{"compound": "α-cristobalite SiO2(101) surface with 4.9 single silanol groups per nm²", "system": "loss peak (mostly the O-H stretch of weakly hydrogen-bonded OH bonded to Si; the higher in wavenumber of 2 such) in the infrared difference spectrum (after less before, reacting groups only, field normal to the surface, 20 cm-1 line width) of the step O-H* + HfI4 → O-HfI3* + HI, simulation cell of 1.6 nm²", "method": "r²SCAN+rVV10", "remark": "such values missed their lab check in r2SCAN+rVV10; the product may have lower forms", "vibrational frequency in the harmonic approximation [cm-1]": 3771}
{"compound": "hydroxylated monoclinic HfO2(-111), with 2.3 terminal OH and 2.3 bridging OH per nm²", "system": "band of the Hf-O stretch of OH bonded to Ga and Hf (mixed with the Ga-O stretch of OH bonded to Ga and Hf; one mode per cell) at the reacting site after the step O-H* + GaEt3 → O-GaEt2* + C2H6, 1.3 nm² cell", "method": "r²SCAN+rVV10", "remark": "such values missed their lab check in r2SCAN+rVV10; the product may have lower forms; less sure, as it couples to atoms that were held", "vibrational frequency in the harmonic approximation [cm-1]": 385, "ν̃_harm with H replaced by ²H [cm-1]": 375}
{"compound": "zinc-blende SiC", "system": "vacancy–B complex (Va(C)–B(Si)), 3C polytype, charge +1, C3v symmetry, local vibrational mode: the only one, mostly of atoms other than the defect's B, 2-fold degenerate, in a phonon gap", "method": "HSE06 at r²SCAN's lattice", "remark": "its lab check passed, but had no case like this", "vibrational frequency in the harmonic approximation [cm-1]": 701}
{"compound": "bare Mo(110)", "system": "band of the rock of CH3 bonded to Al (mixed with the Al-C stretch of CH3 bonded to Al; the higher in wavenumber of 2 such; one mode per cell) at the reacting site after the step AlMe2(OiPr) → AlMe(OiPr)* + Me*, 1.1 nm² cell", "method": "DFT-PBEsol", "remark": "such values missed their lab check in r2SCAN+rVV10; the product may have lower forms", "vibrational frequency in the harmonic approximation [cm-1]": 644}
{"compound": "β-Si3N4(0001) surface terminated with 6.0 NH2 and 6.0 NH per nm²", "system": "band of the scissor of NH2 bonded to Si (2 modes per cell) at the reacting site after the step N-H* + Mo(NtBu)2(NMe2)2 → N-Mo(NtBu)2(NMe2)* + HNMe2, simulation cell of 1.5 nm²", "method": "r²SCAN+rVV10", "remark": "such values missed their lab check in r2SCAN+rVV10; the product may have lower forms", "harmonic band position averaged over modes with intensities as weights [cm-1]": 1534, "ν̃_harm with H replaced by ²H [cm-1]": 1149}
{"compound": "GaAs", "system": "S–Mg complex (S(As)–Mg(Ga)), charge 0, C3v symmetry, local vibrational mode: the 2nd highest of 2, 2-fold degenerate", "method": "HSE06 at r²SCAN's lattice", "ω_harm (64-site cell, 1 k-point) [cm-1]": 325}
{"compound": "hydroxylated α-Al2O3(0001), with 15.3 bridging OH per nm²", "system": "band of the antisymmetric Ru-C stretch of C bonded to O and Ru (mixed with the skeletal bend at C bonded to three C and Ru; the higher in wavenumber of 2 such; one mode per cell) at the reacting site after the step Ru(dmbd)(CO)3 → Ru(dmbd)(CO)2* + CO (dmbd = 2,3-dimethylbutadiene), 1.4 nm² cell", "method": "rev-vdW-DF2", "remark": "such values missed their lab check in r2SCAN+rVV10; the product may have lower forms", "vibrational frequency in the harmonic approximation [cm-1]": 492}
{"compound": "otherwise clean Si(001)-2×1", "system": "band of the antisymmetric Ge-Si stretch of SiH bonded to two Ge and Si (mixed with the motion of the slab's own bonds; one mode per cell) at the reacting site after the step SiH2* → SiH* + H* (bridging neighbouring atoms of two dimers in one row (Ge and Ge)), 2.4 nm² cell", "method": "DFT-PBEsol", "remark": "the product may have lower forms", "vibrational frequency in the harmonic approximation [cm-1]": 339}
{"compound": "bare W(110) surface", "system": "band of the antisymmetric deformation of CH3 bonded to C (2 modes per cell) at the reacting site after the step EtSH → SEt* + H* (EtSH dissociates at a bond to H), simulation cell of 1.1 nm²", "method": "rev-vdW-DF2", "remark": "such values missed their lab check in r2SCAN+rVV10; the product may have lower forms", "harmonic band position averaged over modes with intensities as weights [cm-1]": 1435}
{"compound": "a-InGaZnO4 terminated by OH at an areal density of 6.9 nm⁻²", "system": "band of the O-H stretch of OH bonded to Ga (one mode per cell) at the reacting site before the step O-H* + O-SiMe2(NMe2)* → (O)2SiMe2* + HNMe2 (earlier: SiMe2(NMe2)2 binds at O-H and loses NMe2 as HNMe2), simulation cell of 1.2 nm²", "method": "r²SCAN+rVV10", "remark": "such values missed their lab check in r2SCAN+rVV10; one small patch, and a learned potential made the glass", "vibrational frequency in the harmonic approximation [cm-1]": 3785, "Morse estimate of the anharmonic vibrational wave number [cm-1]": 3598, "ν̃_harm with H replaced by ²H [cm-1]": 2755}
{"compound": "bare Ru(0001)", "system": "band of the C-H stretch of CH bonded to two C and Ru (the lower in wavenumber of 2 such; 4 modes per cell) at the reacting site after the step RuCp2 → Ru(C5H5)* + C5H5*, 1.0 nm² cell", "method": "rev-vdW-DF2", "remark": "such values missed their lab check in r2SCAN+rVV10; the product may have lower forms", "harmonic band position averaged over modes with intensities as weights [cm-1]": 3078}
{"compound": "zinc-blende Si0.5Ge0.5", "system": "F–P complex (F(i)–P(Si)), an ordered alloy, charge 0, Cs symmetry, local vibrational mode: the 2nd highest of 7, mostly of atoms other than the defect's F and P", "method": "DFT-r2SCAN", "vibrational frequency in the harmonic approximation [cm-1]": 423, "ω_harm (64-site cell, 1 k-point) [cm-1]": 429}